First-principles data

We ran DFT (LDA) on PbHgSe2 (Pnma, no. 62) and found that its calculated band gap is 0.54 eV.
We ran vdW-DF-cx on Rb2Pb3Te5 (C2/m, no. 12) (constrained to the Rb2Ge3Te5 lattice) and found that its calculated band gap is 0.00 eV.
We ran evGW@r2SCAN on In6BSb7 (R3, no. 146) and found that its calculated band gap is 0.27 eV.
When MnOs4Co2Pd (I4/mmm, no. 139) is calculated with PBEsol+DMFT, the calculated band gap is 0.00 eV.
We ran DFT (LDA) on ScPt2Ag (P4/mmm) and found that its calculated band gap is 0.00 eV.
We ran HISS+SOC on Pd2AlSi (P21/c, no. 14) and found that its calculated band gap is 0.00 eV.
When C8H10ClN3O (P-1) (at 1 GPa) is calculated with DD-RSH-CAM, the calculated band gap is 5.14 eV.
We ran hybrid DFT (HSE06) on Cs2Li2RhO4 (Immm) (+1% biaxial strain in the (001) plane) and found that its calculated band gap is 1.80 eV.
We ran hybrid DFT (HSE06) on Ge4SiC (P3m1) (-2% biaxial strain in the (0001) plane) and found that its calculated band gap is 0.00 eV.
When ZrRhPdPt (Pmmm, no. 47) is calculated with hybrid DFT (HSE06), the calculated band gap is 0.00 eV.
We ran hybrid DFT (HSE06) on V2TeSe6 (C2/m, no. 12) and found that its calculated band gap is 0.00 eV.
We ran DSH on 8H-zinc sulphide (P63mc, no. 186) and found that its calculated band gap is 3.83 eV. Experimentally, ZnS (P63mc) has a band gap of 3.83 eV (8H).
We ran DFT (r2SCAN) on SrCa3Rh2Ag2N2 (Fmmm) and found that its calculated band gap is 0.00 eV.
We ran HSE06+D3(BJ) on C14H12O8S4 (P-1, no. 2) ([100] axis strained uniaxially by +2.4%) and found that its calculated band gap is 1.67 eV.
We ran DFT (LDA) on TaNb4W5 (P4/mmm, no. 123) and found that its calculated band gap is 0.00 eV.
We ran HSE06+D3(BJ) on Sr3Bi2S4Te2 (R-3m, no. 166) and found that its calculated band gap is 1.35 eV.
When dicobalt phosphide (I4/mmm, no. 139) is calculated with DFT (r2SCAN), the calculated band gap is 0.00 eV.
When YCuSe2 (C2/m) is calculated with SCAN, the calculated band gap is 1.51 eV.
When BaRh2Sn (R-3m, no. 166) is calculated with LDA+SOC, the calculated band gap is 0.00 eV.
We ran mBJ on Hf2N2Se (P63/mmc) (-0.8% biaxial strain in the (0001) plane) and found that its calculated band gap is 1.48 eV.
We ran DFT-PBEsol on AgMnF3 (Pm-3m, no. 221) and found that its calculated band gap is 0.00 eV.
When PtTa2Te6 (C2/m, no. 12) is calculated with MS-B86bl, the calculated band gap is 0.00 eV.
We ran r2SCAN+rVV10 on Hf2Ta6SiGe3 (C2) and found that its calculated band gap is 0.00 eV.
We ran hybrid DFT (HSE06) on Ga8N2AsP3Sb2 (C2, no. 5) and found that its calculated band gap is 1.54 eV.
When LaFe2Ge (P63/mmc, no. 194) is calculated with hybrid DFT (HSE06) (remark: doubtful: the cell isn't fully relaxed), the calculated band gap is 0.00 eV.
When K3AsP2 (C2/c) (+1.6% uniaxial strain along [100], other dimensions held) is calculated with DFT-PBEsol, the calculated band gap is 0.55 eV.
When CaZn2O3 (P3m1) (at 3 GPa) is calculated with HSE06@PBE, the calculated band gap is 3.01 eV.
When GeSnTe2 (P4/mmm, no. 123) is calculated with hybrid DFT (HSE06), the calculated band gap is 0.00 eV.
We ran DFT (r2SCAN) on Ta2Ir5RuC4 (I4/mmm, no. 139) and found that its calculated band gap is 0.00 eV.
We ran DFT (LDA) on GaAl5P5As (P3m1, no. 156) (under biaxial strain of -3.6% in the (0001) plane, other dimensions fixed) and found that its calculated band gap is 0.75 eV.
When Cu3Ni3Sn2 (Pm, no. 6) is calculated with DFT (r2SCAN), the calculated band gap is 0.00 eV.
When magnesium metastannate (P4/mbm, no. 127) is calculated with WC, the calculated band gap is 1.60 eV. In the lab, MgSnO3 (phase not stated) shows an optical gap of 3.38 eV (film, direct allowed, spray-deposited from 1:1 Mg:Sn solution, annealed at 500 C, Tauc plot).